orthorhombic Cs$_2$Pb$_2$F$_3$Br$_3$ in No. 25 by GGA-PBEsol -> volume 31 Å³/atom
rock-salt rubidium hydride in No. 225, under biaxial strain of +0.75% in the (001) plane by GGA-PBEsol -> mean electron effective mass 0.46 m_e
monoclinic ordered Sn$_{0.25}$Si$_{0.25}$Ge$_{0.5}$ in No. 6, -1% strain applied along the [001] axis by PET-OMAD-S (machine-learned potential) -> volume 24 Å³/atom
orthorhombic ScNiP in No. 62 by LDA -> volume 13 Å³/atom
rhombohedral Fe$_6$CuSn$_4$ in No. 166, at 5 GPa by GGA-PBEsol -> volume 14 Å³/atom
rhombohedral Rb$_2$TeCl$_3$I$_3$ in No. 160 by GGA-PBEsol -> formation energy -1.1 eV/atom
rhombohedral Hf$_2$Si$_3$CGe$_4$ in No. 160 by GGA-PBEsol -> density 7.154 g/cm³, mean distance to the nearest neighbour 2.324 Å, lattice constant a 3.125 Å, lattice constant c 61.26 Å, mean distance from the Hf site to its 4 nearest neighbours 2.775 Å
orthorhombic PtPdSi$_2$ in No. 31, +2.4% strain applied along the [100] axis by GGA-PBEsol -> volume 15 Å³/atom
hexagonal AgCu$_2$Co in No. 187 by GGA-PBEsol -> formation energy 0.2 eV/atom
wurtzite CdS in P63mc, +2% biaxial strain in the (10-10) plane, other dimensions held by LDA -> computed smallest direct gap 0.877 eV; vs observed: unstrained CdS (P63mc): band gap 2.42 eV (bulk)
monoclinic Pd$_2$CoPtGe$_4$ in No. 6 by MACE-MPA-0 (machine-learned potential) -> volume 16 Å³/atom
trigonal ordered Ta$_{0.5}$Nb$_{0.5}$N in No. 156, at 5 GPa by PET-OMat-S (machine-learned potential) -> volume 13 Å³/atom